Computed values

Formula & Space group & System & Functional & Remark & Result \\
\hline
zircon-type HfSiO4 & - & molybdenum interstitial & r²SCAN with HSE06 band edges & a lower state may be missing; such peaks were too low in GaN & vertical emission energy for radiative hole capture by the +1 state 3.13 eV \\
bare TiSi2(001) in the C54 phase & - & reaction MoCp2H2 → MoH2(C5H5)* + C5H5* (MoCp2H2 = bis(cyclopentadienyl)dihydridomolybdenum), surface cell area 1.57 nm², p = 10 Pa & transition-state theory on optB88-vdW//r²SCAN+rVV10 & r2SCAN+rVV10 missed its lab check on sticking probabilities; a higher saddle may lie on the way; other bonds change too; the adsorbed molecule has a nearly broken bond; the slab has a lower form; with estimated vibrations & log10(k/s⁻¹) from the adsorbed state at 250 °C 4.9 \\
bare (100) face of TiN & - & TiCl4 adsorbed on a full inhibitor layer of acetylacetone (enol) (bound by Hacac → C5H7O2* + ½ H2; 3.4 per nm²), less one molecule per cell,, cell footprint 1.78 nm² & optB88-vdW//r²SCAN+rVV10 & not checked against measurements; it binds more strongly between the inhibitors; the adsorbed precursor is ionized, so this holds only at about one per cell & adsorption energy of the intact molecule, negative when bound -0.96 eV \\
CH3N_ad on N-term. ε-TaN(10-11) & - & - & rev-vdW-DF2 & - & closest N(ads)–Ta(surf) contact 2.02 Å; longest C-H bond length in the adsorbate 1.11 Å; intramolecular C–N bond length of the adsorbed species 1.46 Å \\
the aqueous cleavage of the Al-O bond of Al(OH)2(H2O)-OSi(OH)3 (a cluster model of a silicate of Al) by HO2⁻ (keeping its O-O bond) & - & 3 further explicit waters, etchant at 1 mol/L, a path on which the metal first binds the new group & B3LYP-D4/C-PCM & this method missed its lab check; the metal has fewer neighbors than in many solids, so may react far more easily than its film; the metal may hold too few waters; ωB97M-V's barriers on metals are below measured ones; forms with a further bridge, which can be much lower, were left out & G(top) − G(bottom) at 25 °C for the two points that set the ωB97M-V barrier 68.2 kJ/mol \\
In-Ga-Zn oxide (amorphous, 1:2:1 metal atomic ratio) & - & In atom (neighbours O at 2.07, 2.10, 2.19, 2.20 and 2.28 Å; nearest metal Ga at 2.96 Å; 4.21 Å from the defect) at an O vacancy (charge +1; the missing O was bonded to 2 Ga and 1 Zn; nearest metals Ga at 1.9 Å, Zn at 1.9 Å, Ga at 1.9 Å, Ga at 3.1 Å and Ga at 3.3 Å) & HSE06 on r²SCAN geometries & a learned potential made the glass; the structure isn't a minimum in HSE06; this form is never the stable one in HSE06 & s-projected atomic spin population (PAW sphere) 0.001 electrons; p-projected spin density integrated over the atomic PAW sphere 0.000 electrons; local d spin magnetization in the PAW sphere 0.000 electrons \\
surface reaction cyclo[CH2CH2CH2CH2CH2](ads) → cyclo[CH2CH2CH2CH2CH](ads) + H(ads) on tetragonal MoSi2(112) (Si termination) & - & - & optB88-vdW//rev-vdW-DF2 & the same calculation in rev-vdW-DF2 missed its lab check & activation barrier relative to the adsorbed reactant 1.36 eV; energy of the activated complex relative to the reactant in the gas phase 0.84 eV \\
pristine m-WO3(001) & - & ordered monolayer of the phosphonic acid C11H25O3P (R-PO(OH)2 → RPO3H* + H*, R = undecyl, H* on a surface anion), molecular coverage 3.69 nm⁻², 2 per periodic cell & rev-vdW-DF2 & not checked against measurements; protons moved, so the layer isn't quite the equation's product & energy change per molecule on reaction of the gas with the uncoated surface (negative if energy is released) -2.73 eV; ΔE_rxn per unit area (vs uncoated surface + gas, negative if exothermic) -10.1 eV/nm² \\
monoclinic ZrO2 & P2_1/c & aluminum incorporated on the zirconium sublattice, charge 0, spin 1/2, about C1 symmetry, nucleus: O with 1 Al at 1.86 Å and 2 Zr at 2.04 to 2.16 Å, 2.68 Å from the atom with the most spin & r²SCAN on HSE06 geometries & a lower, rearranged state exists & eQV_zz/h at the ¹⁷O nucleus -0.78 MHz; net spin within the atom's Voronoi cell 0.048 electrons \\
B1-phase Ga0.75Sc0.25N with La occupying 2.08% of cation sites & - & fully relaxed Ga35Sc12LaN48 supercell, one special quasi-random structure & r²SCAN+rVV10 & - & mean Bader charge on Ga atoms 1.70 e; mean Bader charge on Sc atoms 1.92 e; mean Bader charge on La atoms 1.80 e; mean Bader charge on N atoms -1.76 e \\
the Σ29 (520)[001] symmetric tilt grain boundary in bcc W & - & - & r2SCAN & not checked against measurements & reversible work of separation into plain, relaxed crystal faces 5.28 J m⁻²; bulk work of separation W_sep for the same planes as the GB 8.11 J m⁻² \\
adsorbate-free InP(110) & - & reaction Mg(C5H5)2(g) → MgC5H5* + C5H5* (dissociative adsorption; MgC5H5 goes to the In atom and C5H5 to the P atom) at two top atoms that surface each other across a trough (bare In and bare P), cell cross-section 1.47 nm² parallel to the surface & transition-state theory on HSE06-D3(BJ)//r²SCAN+rVV10 & r2SCAN+rVV10 missed its lab check on barriers; a lower path may exist & decadic logarithm of the kinetic constant in 1/s for an intermediate crossing the barrier at 400 °C 1.8; decadic logarithm of the kinetic constant in 1/s for an intermediate crossing the barrier at 550 °C 3.6; decadic logarithm of the kinetic constant in 1/s for an intermediate crossing the barrier at 700 °C 4.9 \\
formation of RhH2(NH2)(CO)3 from RhH(CO)3 and NH3 by gas-phase oxidative addition & - & - & ωB97X-D3(BJ) & - & nitrogen–hydrogen distance across the broken bond in the product 2.52 Å; MBO(N···H) for the cleaved bond in the product 0.03; newly formed Rh–N bond distance in the product 2.07 Å; Mayer bond index for the Rh-N bond formed in the product 0.86; newly formed Rh–H bond distance in the product 1.56 Å; Mayer bond index for the Rh-H bond formed in the product 0.86 \\
amorphous HfO2 with 6.7×10¹⁴ OH/cm² & - & reaction CH3O3S* + H2O → MeSO3H + OH* at a full inhibitor layer of methanesulfonic acid (bound by MeSO3H + OH* → CH3SO3* + H2O; 4.2 per nm²), cell footprint 1.19 nm² & r²SCAN+rVV10 & this method missed its lab check on layers' densities and losses; a higher saddle may lie on the way; one patch of a glass that a learned potential made & ETS − EIS, with the adsorbed state as initial state (IS) 2.56 eV; apparent activation energy relative to the separated reactants 1.55 eV \\
H + RuF5 → HF + RuF4 (abstraction, gas phase) & - & - & ωB97X-D3(BJ) & - & reaction entropy ΔSr (298 K, 1 bar) 41.5 J/(mol K); vibrational zero-point term in ΔrH 16.6 kJ/mol \\
2H-WSe2 & P6_3/mmc & lithium incorporated on the tungsten sublattice & DD-RSH-CAM & a lower state may be missing & most positive stable charge state 0.00 e \\
gaseous FeH(CO)2 & - & name: dicarbonylhydridoiron & ωB97M-V//ωB97X-D3(BJ) & not checked against measurements; a ground state's spin is unsure & ionisation energy (vertical) 7.89 eV \\
anatase (TiO2) & - & phosphorus interstitial, dopant-favourable growth limit, μ_P − μ_P(elemental) = 0 eV & r²SCAN with HSE06 band edges + a hydrogenic model with r²SCAN's band mass & a lower state may be missing; not checked against measurements & formation energy in the +4 charge state with the Fermi level at the valence band maximum -11.50 eV \\
elementary step CH2NC(CH3)NC* + * → CHNC(CH3)NC* + H* on Ru(0001) & - & - & r²SCAN+rVV10//rev-vdW-DF2 & not checked against measurements & surface reaction energy ΔE, each adsorbate in its own cell -0.37 eV \\
Rb–Tc pair (neutral atoms, isolated) & - & lowest electronic state found, unrestricted calculation & scalar-relativistic r²SCAN & - & expectation value of S² at a separation of 1.4 Å 2.01; expectation value of S² at a separation of 1.5 Å 2.01; expectation value of S² at a separation of 1.6 Å 1.00; expectation value of S² at a separation of 1.8 Å 1.00; expectation value of S² at a separation of 2 Å 2.19; expectation value of S² at a separation of 2.2 Å 6.05 \\
TiI4 on Si-terminated TiSi(210) (b < c < a setting) & - & - & optB88-vdW//rev-vdW-DF2 & the same calculation in rev-vdW-DF2 missed its lab check on binding energies & harmonic Gibbs free energy of adsorption at 10 Pa and 200 °C -1.63 eV; harmonic Gibbs free energy of adsorption at 10 Pa and 300 °C -1.36 eV; harmonic Gibbs free energy of adsorption at 10 Pa and 400 °C -1.08 eV \\
La/Nb co-substituted Pca2₁ HfO2 (La on 3.12% of cation sites, Nb on 3.12% of cation sites) & - & fully relaxed Hf30LaNbO64 supercell, one special quasi-random structure & r2SCAN & - & mean strain-clamped static permittivity, electronic plus ionic 22.9; low-frequency dielectric constant along [100], the long axis, at constant strain 20.2; clamped static relative permittivity along b 25.1; static k value along the polar c axis at fixed strain 23.5 \\
step in which adsorbed AlCl3 and adsorbed ScI3 react to give adsorbed AlCl3I and adsorbed ScI2 on Al/Sc-terminated Al3Sc(111) & - & - & rev-vdW-DF2 & this method missed its lab check; only an estimate, as no saddle converged; further bonds break past the saddle; the top lies below the separated reactants or products & barrier height from the separately adsorbed reactants 0.90 eV \\
reaction of the F⁻ anion with the silicon nitride model compound SiF3-NHSiH3 to break the Si–N bond under aqueous conditions & - & 3 additional explicit H₂O, etchant at 1 mol L⁻¹, alternative pathway (associative) rather than the lowest found & LC-ωPBE-D3(BJ)/SMD//B3LYP-D4 & this method missed its lab check; ωB97M-V's Si-N barriers are far below those from measured etch rates & Gibbs free energy of activation ΔG‡ at 25 °C for the greatest climb from the reactants or any previously reached minimum 55.6 kJ/mol \\
gas-phase dissociative electron attachment e⁻ + Ru(CO)(PMe3) → Ru(CO)⁻ + PMe3 & - & - & PBE0-D3(BJ)//ωB97X-D3(BJ) & not checked against measurements; a ground state's spin is unsure & 0 K thermochemical limit for the reaction 0.76 eV \\
the aqueous cleavage of the Si-N bond of Si(OH)3-NHSiH3 (a cluster model of silicon nitride) by H2O2 (keeping its O-O bond) & - & 3 further explicit waters, etchant at 1 mol/L, associative path & r²SCAN-D4/SMD//B3LYP-D4 & this method missed its lab check; in ωB97M-V/SMD it lies below a neighboring minimum, so is no barrier from that side & Gibbs free energy of the first transition state (Si-O bond formation and H transfer) relative to the separated reactants at 25 °C 69.7 kJ/mol; Gibbs energy ΔG of transition state 2 (transfer of hydrogen) relative to the infinitely separated reactants at 25 °C 64.3 kJ/mol \\
In-Ga-Zn oxide (amorphous, 1:3:2 metal atomic ratio) & - & Ga atom (bonded to 4 O at 1.80 to 1.89 Å) (the 2nd highest in coupling of 4 such), pristine, quenched model 4 & LAK on r²SCAN geometries & such values missed their lab check; a learned potential made the glass & C_Q(⁷¹Ga) -13.9 MHz \\
aqueous cleavage of the In-O bond of In(OH)2(H2O)-OGa(OH)2(H2O) (a cluster model of an oxide of In, Ga, Zn or Sn, such as IGZO or ITO) by HCl & - & 3 more waters included explicitly, 1 mol dm⁻³ etchant with its components already associated, metal first takes up the new ligand & ωB97M-V/C-PCM//B3LYP-D4 & this method missed its lab check; includes the metal's uptake of water; the metal may hold too few waters; forms with a further bridge, which can be much lower, were left out & relative Gibbs energy of the pre-reactive complex (25 °C, separated reactants as zero) -116.3 kJ/mol; G(TS1) − G(separated reactants) for In–Cl formation at 25 °C -73.2 kJ/mol; Gibbs free energy change from the separated reactants to the bond-intact intermediate bearing a new non-water ligand on the metal center at 25 °C -139.2 kJ/mol; ΔG(isolated reactants → transition state 2) for cleavage of the In–O bond at 25 °C -97.0 kJ/mol; Gibbs free energy of the product complex relative to the separated reactants at 25 °C -92.8 kJ/mol \\
gas-phase dissociative ionization e⁻ + ZnH(OtBu) → Zn(OtBu)⁺ + H + 2 e⁻ & - & - & ωB97M-V//ωB97X-D3(BJ) & not checked against measurements & 0 K thermochemical limit for the reaction 11.50 eV \\
the gas-phase dissociative electron attachment e⁻ + MoCl4(NCMe)2 → MoCl3(NCMe)2⁻ (as loosely held pieces) + Cl & - & NCMe: acetonitrile & ωB97M-V//ωB97X-D3(BJ) & not checked against measurements & 0 K thermochemical limit for the reaction 0.99 eV \\
the gas-phase reaction Se(SMe)2 → Se(SMe) + SMe & - & - & a collision-limit estimate on ωB97M(2)//PBE0-D3(BJ) & not checked against measurements & maximum possible log10 k∞ at 200 °C, k∞ in s⁻¹ -4.4; maximum possible log10 k∞ at 300 °C, k∞ in s⁻¹ -0.3; maximum possible log10 k∞ at 400 °C, k∞ in s⁻¹ 2.5 \\
Mo (110), bare & - & reaction Ru(tmm)(CO)3 → Ru(tmm)(CO)2* + CO* (Ru(tmm)(CO)3 = tricarbonyl(trimethylenemethane)ruthenium) at a full inhibitor layer of bis(dimethylamino)dimethylsilane (bound by SiMe2(NMe2)2 → SiC6H17N2* + ½ H2; 2.0 per nm²), less one molecule per cell,, cell footprint 1.54 nm² & rev-vdW-DF2//r²SCAN+rVV10 & not checked against measurements; the inhibitors move aside, over an unknown barrier & reaction energy with the products still adsorbed, referenced to the separated reactants -4.43 eV \\